Simulation summary

* TaNbC2 (P-6m2): PBEsol enthalpy of formation -0.2 eV per atom
* K2AgSbCl6 (Fm-3m, no. 225): r²SCAN (remark: doubtful: it includes the strain energy of another functional's geometry) enthalpy of formation -1.4 eV per atom
* Hf5CP4 (I4/m): r²SCAN enthalpy of formation -1.3 eV per atom
* Ag2CoSn (P4/nmm): PBE (remark: doubtful: it includes the strain energy of another functional's geometry) enthalpy of formation 0.2 eV per atom
* CrSi2-type TaGe2: SevenNet-0 (machine-learned potential) enthalpy of formation -0.3 eV per atom
* La3YO6 (P3m1, no. 156): PBE (remark: doubtful: it includes the strain energy of another functional's geometry) enthalpy of formation -3.3 eV per atom
* Hf3AlC (Cmcm, no. 63): PBEsol enthalpy of formation -0.6 eV per atom
* MgZn4Te5 (R3m): PBEsol enthalpy of formation -0.5 eV per atom
* YSc2In2N5 (Immm, no. 71): PBE (remark: doubtful: it includes the strain energy of another functional's geometry) enthalpy of formation -1.1 eV per atom
* BaPSe3 (P21/c): MACE-MPA-0 (machine-learned potential) enthalpy of formation -1.0 eV per atom
* TaV2B6 (R-3m): rev-vdW-DF2 enthalpy of formation -0.7 eV per atom
* LaYO2H2 (P4/nmm, no. 129): LDA (remark: doubtful: it includes the strain energy of another functional's geometry) enthalpy of formation -2.5 eV per atom